Simulation summary

free-standing (100) slab of antipolar orthorhombic (Pbca) ZrO$_2$ with 6 cation layers, indices for (a, b, c) = (10.1, 5.3, 5.1) Å, 1 H$_2$O(ads) per 27 Å² on each side | PBEsol on r²SCAN+rVV10 geometries (remark: the same calculation in r2SCAN+rVV10 missed its lab check) | surface energy per unit area (mean of both faces, relative to the crystal and free H2O at 0 K): 0.69 J/m2 | ΔE$_{ads}$ per H$_2$O vs. the bare slab (exothermic if negative): -1.725 eV
initially bare TiN(100), then modified (added F: 2.8 per nm²), recoil ejection of F from the surface, kick along the outward normal to the F atom, which has 1 F-Ti bond to the surface and is outermost, 0.71 nm² cell at 0 K | r²SCAN | F–Ti bond length to the surface before the recoil: 1.82 angstrom | QTAIM charge of the kicked F atom prior to the kick: -0.67 e | average net atomic charge (Bader) per Ti atom bonded to it before the recoil is applied: 2.01 e